First-principles data

formula  space group  case  functional  remark  result
MnNi5P  P4/mmm  neutral V_{P} defect, 28-atom cell, from the pure elements  MACE-MPA-0 (machine-learned potential)  -  formation energy 3.56 eV
Pt2PdB  Cmcm  -  GGA-PBEsol  -  mean atomic volume 13.1 Å^3/atom
IrPtSn4  P4/mmm  (101) surface, 11.1 Å film  r2SCAN+rVV10  -  electronic density of states near the Fermi level (within about 0.2 eV) 0.247 states/eV per atom
ordered Cd0.5Zn0.5O  Pna21  (010) face, 3.4 Å film  HSE  -  E_vac − E_VBM 7.03 eV
BaGaAlS4  P4/nbm  -  GGA-PBEsol  -  incompressibility 35 GPa
RhCo  P-3m1  (10-10) face, 4.5 Å film  GGA-PBEsol  -  magnetic moment per atom 0.96 μB/atom
Y2ScGa2  P4/mbm  Gd_{Y} defect, 1 in 12  r²SCAN  -  substitutional energy 0.19 eV
ordered CuTe0.5Se1.5  Cc  (010) face, 17.1 Å film  r2SCAN+SOC  doubtful: it includes the strain energy of another functional's geometry  surface energy 0.21 J/m^2
La2LuScO6  P-6m2  (11-20) surface, 5.6 Å film  HSE  -  calculated electronic band gap 3.82 eV
Zr3Fe  P4/mmm  -  GGA-PBEsol  -  calculated electronic band gap 0.00 eV
ZrMn6AlSn5  P-6m2  neutral Zr_{Sn} defect (site 1 of 4), 39-atom cell  WC  doubtful  net spin magnetization integrated over the cell 36.8 μB
MoCr  -  film with its surfaces parallel to the (110) planes, about 10 Å thick, with Fe for the outermost Cr  WC  -  calculated electronic band gap 0.00 eV
SrPb2O2BrCl  P-1  -  B1WC  -  calculated electronic band gap 3.40 eV
In5P3Sb2  C2  neutral P-on-Sb antisite, 40-atom cell, from the pure elements  r²SCAN  -  formation energy -0.19 eV
InBNP  Cm  -  PET-MAD-S 1.6 (machine-learned potential)  -  formation energy from the elements 0.05 eV/atom
Ti2Ni  Fd-3m  Mo_{Ti} defect (6-fold site), 1 in 16  r2SCAN+rVV10  -  substitutional energy 0.74 eV